Simulation summary

[r2SCAN] argutite (GeO2), complex of hydrogen at an interstitial site and a germanium monovacancy, charge -3: Bader effective charge of an individual O atom at a distance of 1.4 Å from the defect center = -1.32 e, Bader effective charge of an individual O atom at a distance of 1.9 Å from the defect center = -1.28 e, Bader effective charge of an individual O atom at a distance of 2.0 Å from the defect center = -1.22 e, average partial charge from Bader analysis of 2 oxygen atoms 2.1 Å away from the defect center = -1.25 e, Bader effective charge of an individual O atom at a distance of 2.5 Å from the defect center = -1.27 e, Bader effective charge of an individual Ge atom at a distance of 2.6 Å from the defect center = 2.58 e
[RPBE] fcc Ir in Fm-3m, silver-vacancy complex, in the lowest form on its migration path (remark: the same calculation in PBEsol missed its lab check): lowest eigenvalue of the elastic dipole tensor (positive for lattice expansion) = -7.0 eV, middle principal value of the elastic dipole tensor Pij (positive = expands the crystal) = -4.8 eV, largest principal value of the elastic dipole tensor (positive for lattice expansion) = -3.7 eV
[HSE06] Sn on W's site beside a vacancy of S in free-standing monolayer 2H-WS2 (remark: such sites, shapes and spins missed their lab check): total spin magnetisation (q = +1) = 1 μB, nearest-neighbour Sn–S distance in charge state +1 = 2.55 angstrom, net Bader charge of Sn in the +1 charge state = 1.15 e, nearest-neighbour Sn–S distance in charge state 0 = 2.55 angstrom, net Bader charge of Sn in the 0 charge state = 1.16 e, total spin magnetisation (q = -1) = 1 μB
[HISS] a stack of pseudomorphic Al0.5Ga0.5N on GaN(0001), interface 1, the Ga face, (0001), of GaN against Al0.5Ga0.5N (remark: the alloy is an ordered stand-in; the same calculation in HSE06 missed its lab check): valence band offset (VBM of GaN less that of Al0.5Ga0.5N) = 0.40 eV
[ωB97X-D3(BJ)] gaseous HfCl3(NH3)⁺, singlet, cation of: amminetrichlorohafnium: vibrational zero-point energy = 1.162 eV, lowest harmonic vibrational frequency = 65 cm⁻¹, maximum harmonic wavenumber ν̃_max = 3524 cm⁻¹
[PBE0-D3(BJ)//ωB97X-D3(BJ)] gaseous Ru(allyl)2, name: bis(allyl)ruthenium (remark: a ground state's spin is unsure): ΔE_elec(triplet − singlet) = 0.04 eV
[r2SCAN] β-Si3N4, magnesium substitutional on silicon, net spin 1 μB at charge -1 and 0 μB at charge -2 (remark: such energies were too low in their lab check): vertical photoluminescence energy for electron capture at charge -1 = 3.32 eV, vertical absorption energy for exciting a valence band electron to the defect at charge -1 = 1.67 eV
[r²SCAN + spin-orbit coupling + Boltzmann transport with a constant mean free path] Sr3Ag2 in R-3, r2SCAN structure (remark: the same calculation in r2SCAN missed its lab check): ordinary Hall effect (OHE) coefficient in a weak a-axis magnetic field at 295 K (negative for electrons) = -0.927 ×10⁻¹⁰ m³/C, RH (ordinary, B → 0, B ∥ c, T = 295 K, negative if electron-like) = 0.085 ×10⁻¹⁰ m³/C, direction-averaged ordinary low-field Hall coefficient RH at 295 K (negative for electrons) = -0.589 ×10⁻¹⁰ m³/C
[r2SCAN] TiN in Fm-3m, under a constant hydrostatic pressure of 4 GPa, in tension along [111], other stresses relaxed, stress and strain counted from the hydrostatic state: lowest normal-mode frequency of a small supercell at tensile strain ε = 15% (centre-of-mass translations omitted, negative for an unstable mode) = 1.54 THz
[PBE0-D3(BJ)//ωB97X-D3(BJ)] gaseous NiI, name: nickel monoiodide (remark: not checked against measurements; the double hybrid and the other functionals disagree; includes a large, rough spin-orbit shift): vertical ionization energy = 8.43 eV
[ωB97M-V//ωB97X-D3(BJ)] gaseous Ir(O2CH)⁻, doublet, rearranged, anion of: (formato)iridium (remark: a ground state's spin is unsure): ΔEel(doublet → quartet) = 0.04 eV
[LAK on r²SCAN geometries] amorphous InGaZnO4 (a-InGaZnO4), In atom (bonded to 5 O; to 6 O without the defect; 2.58 Å from the defect) at an O vacancy (charge +2; the missing O was bonded to 3 In and 1 Zn; nearest metals In at 2.2 Å, Zn at 2.3 Å, In at 2.4 Å, In at 2.6 Å and Ga at 3.1 Å) (remark: such values missed their lab check, which had only other elements; a learned potential made the glass): ¹¹⁵In quadrupolar coupling constant C_Q = 164 MHz
[r2SCAN] a-GaZnO (Ga:Zn = 1:2), Zn atom (bonded to 4 O; 3.42 Å from the defect) at an O vacancy holding one H (charge +1; as H on metal; the missing O was bonded to 1 Ga and 3 Zn; nearest metals Ga at 1.8 Å, Zn at 1.9 Å, Zn at 2.4 Å, Zn at 3.0 Å and Zn at 3.2 Å) (remark: such values missed their lab check; a learned potential made the glass): ⁶⁷Zn NQCC (C_Q) = 40.9 MHz, quadrupolar asymmetry parameter ηQ = 0.12
[r2SCAN] Sn solute at the Cu(111)∥bcc-Ta(110) CSL interface, one solute atom per 0.78 nm², matched at 14:10 surface cells, rotated by 10.2°, Ta strained by 3.1% and -2.7% (remark: not checked against measurements; an idealized interface, with no sites tried inside the Ta): E_seg at the most favorable segregation site, relative to a substitutional site in bulk Cu (negative if bound) = -0.49 eV
[rev-vdW-DF2] bare (111) surface of Cu2O, ordered monolayer of the phosphonic acid C2H7O3P (R-PO(OH)2 → RPO3H* + H*, R = ethyl, H* on a surface anion), 3.23 molecules per nm², 1 per cell (remark: not checked against measurements; a non-stoichiometric surface may be more stable; includes a rearrangement of the surface): ΔE_rxn per molecule (vs uncoated surface + gas, negative if favourable) = -2.29 eV, ΔE_rxn per unit area (vs uncoated surface + gas, negative if exothermic) = -7.4 eV/nm²
[r²SCAN on r²SCAN+rVV10 geometries] pristine ruthenium (0001) substrate, Ru atom (in C5H5Ru; bonded to 5 C, and to 3 Ru of the surface) of the adsorbed product of the step RuCp2 → Ru(C5H5)* + C5H5*, coverage 0.99 per nm² (remark: the product may have lower forms): initial-state Bader charge of Ru (no core hole) = 0.19 e, Bader charge of Ru with the core hole (hole charge included) = -0.10 e, adsorbate's uptake of Bader electrons in response to core ionisation (overstates the charge transfer) = 1.18